Simulation summary

a-Al2O3/a-In3GaZn2O8 stack, O atom (bonded to 3 Al at 1.74 to 1.84 Å; 2.9 Å from the defect's centre; 1.6 Å into the amorphous Al2O3 from the interface) at an O vacancy with added 2 F (charge 0; 0.7 Å into the amorphous In3GaZn2O8 from the interface) in a stack by r²SCAN ΔSCF on HSE06 geometries (remark: atoms' shifts narrowly missed their lab check; one small model of the interface) => O 1s chemical shift from the average binding energy in the bulk-like region of the amorphous Al2O3 in the absence of the defect 0.09 eV
alpha-cristobalite SiO2 (101) surface carrying 4.9 × 10¹⁴ single silanols/cm², band of the antisymmetric Ti-Cl stretch of Cl bonded to Ti (mixed with the bend of OH bonded to Hf and Ti; skeletal bend at Ti bonded to three Cl and two O; the lower in wavenumber of 2 such; one mode per cell) at the reacting site after the step Hf-O-H* + TiCl4 → Hf-O-TiCl3* + HCl (earlier: HfCl4 binds at O-H and loses Cl as HCl, then H2O replaces the grafted group's Cl with OH, releasing HCl (three times)), A_cell = 1.6 nm² by DFT-PBEsol (remark: not checked against measurements; the product may have lower forms; rough, from few k-points) => in-plane infrared intensity Ix + Iy per cell 29 km/mol